| formula | symmetry | method | remark | energy of mixing from ZnCd2O3 and ZnHg2O3 in the Cc structure [meV/atom] |
|---|---|---|---|---|
| ZnCdHgO$_3$ | P1 | HSE | doubtful: it includes the strain energy of another functional's geometry | -2.066 |